Simulation summary

DFT (r2SCAN) run on Sc4Ir2Mg (R-3m) finished: density = 7.052 g/cm³, mean distance to the nearest neighbour = 2.743 Å, lattice constant a = 4.663 Å, lattice constant c = 22.08 Å, mean distance from the Mg site to its 14 nearest neighbours = 3.045 Å
HSE06@PBE run on W4Se5Te3 (Cm), +3.6% uniaxial strain along [010] finished: calculated smallest direct gap = 1.380 eV
MACE-MPA-0 (machine-learned potential) run on Y3In5 (Cmmm) finished: shear modulus (Hill average) = 23.84 GPa, Young's modulus (Hill average) = 61.87 GPa, Poisson's ratio (Hill average) = 0.298, longitudinal speed of sound in a polycrystal = 3.528 km/s, transverse speed of sound in a polycrystal = 1.894 km/s, elastic Debye temperature = 211.8 K
DFT (PBEsol) run on Mg3CdPbSeTe4 (Cm) finished: lowest optical phonon at the zone centre (negative if imaginary) = 23.69 cm⁻¹
DFT (PBEsol) run on FeCo8 (I4/mmm), -2% uniaxial strain along [100] (remark: doubtful) finished: energy relative to the unstrained cell = 4.118 meV/atom
DFT (PBEsol) run on Pu2Pt2Ge (P4/mbm) (remark: not the ground state) finished: net magnetic moment = 2.0 μB/atom
DFT (r2SCAN) run on EuIn2 (Imma), on the lattice of EuCd2 finished: net magnetic moment = 2.5 μB/atom
HSE03 run on Ti5Si3Ge2 (Cm), on the lattice of Sn5Si3Ge2 finished: density of states within about 0.2 eV of the Fermi level = 0.712 states/eV per atom
r2SCAN+D3(BJ) run on V3Te4Se2 (P3m1) finished: net magnetic moment = 0.3 μB/atom
PBEsol+SOC run on HfVF6 (Fm-3m) finished: largest spin moment on one atom = 2.633 μB, largest orbital moment on one atom, in size = 0.055 μB
r2SCAN+D4 run on C14H12N2Se4 (P-1), at 2 GPa finished: hole mass (harmonic mean over directions) = 2.206 m_e
r2SCAN+rVV10 run on Mo3WO12 (Cm), +3% biaxial strain in the (001) plane finished: volume = 13 Å³/atom
DFT (r2SCAN) run on Sr2GeTe4 (P21/m) finished: mean electron effective mass = 0.45 m_e
DFT (PBEsol) run on BaPd2Ga (R-3m), -1% biaxial strain in the (0001) plane finished: volume = 23 Å³/atom
DFT (PBEsol) run on Ti2V2C3 (R3m) finished: density of states within about 0.2 eV of the Fermi level = 0.491 states/eV per atom
DFT (r2SCAN) run on ScB12 (Fm-3m), at 1.5 GPa finished: lattice constant a = 7.387 Å, density = 2.879 g/cm³, mean distance to the nearest neighbour = 1.767 Å, shortest distance from Sc to its first shell of neighbours = 2.744 Å, longest distance from Sc to its first shell of neighbours = 2.744 Å, change in volume = -0.659 %; vs experiment: ScB12 (UB12 type, Fm-3m) at ambient pressure: a = 7.402 Å (single crystal, single-crystal X-ray diffraction); ScB12 (cubic, Fm-3m) at ambient pressure: density = 2.836 g/cm³ (X-ray density)
MACE-MPA-0 (machine-learned potential) run on FePtPdNi (Pmm2), -3.6% biaxial strain in the (100) plane, other dimensions held finished: energy relative to the unstrained cell = 55.70 meV/atom, mean in-plane stress, positive in tension = -19.99 GPa
M06-HF run on MgB4 (Pnma) finished: calculated band gap = 4.1 eV
hybrid DFT (HSE06) run on AgCu3 (C2/m), +2.4% biaxial strain in the (001) plane, other dimensions held finished: calculated band gap = 0.0 eV
DFT (PBEsol) run on Ge13C (I-4m2) finished: volume = 21 Å³/atom
PBEsol+U run on Cs2CuMnI5Cl (Fmm2), spins up-up-down finished: largest spin moment on one atom = 3.936 μB, energy relative to the parallel start = 5.163 meV per Mn atom
evGW0@PBEsol run on ZnY2SiN4 (I-42m), on the lattice of ZnY2GeN4 finished: calculated band gap = 1.5 eV
hybrid DFT (HSE06) run on In4AlPSb4 (R3m) finished: formation energy = -0.2 eV/atom
DFT (PBEsol) run on keatite (silica), +1.5% uniaxial strain along [001], other dimensions held finished: mean electron effective mass = 0.54 m_e; vs experiment: SiO2 (amorphous): electron mass = 0.5 m_e (film, tunnelling effective mass, thermally grown thin oxide, Fowler-Nordheim tunnelling)